DFT results

magnesium zinc oxide Mg3Zn2O5 (#12), -1.5% (010) biaxial strain
functional: rigid-ion Morse (force field)
lowest optical phonon at the zone centre (negative if imaginary): 152.2 cm⁻¹